Calculated properties

| compound | symmetry | theory | result |
|---|---|---|---|
| NbFeC | P4/nmm | r2SCAN meta-GGA | shear modulus 148 GPa; Young's modulus 366 GPa |
| Sr2HfS3 | P6_3/mmc | HSE06 hybrid DFT | calculated band gap 0.3 eV |